First-principles data

- InGaZnO4 in the amorphous state, In atom (with a share of the trapped electrons; neighbours O at 2.15, 2.16, 2.19 and 2.20 Å; nearest metal Ga at 2.92 Å; 4.7 Å from the defect) at an O vacancy holding one H (charge -1; as H on metal; the missing O was bonded to 2 Ga and 1 Zn; nearest metals Ga at 1.9 Å, Zn at 2.5 Å, Ga at 2.9 Å, Ga at 3.1 Å and In at 3.6 Å): r2SCAN meta-GGA (remark: such values missed their lab check, which had only other elements; a learned potential made the glass; metals trap two of the electrons, and in HSE06 such forms are almost never as stable as charge +1; includes a lasting rearrangement of the glass) quadrupole coupling C_Q of ¹¹⁵In 176 MHz, field-gradient asymmetry η 0.33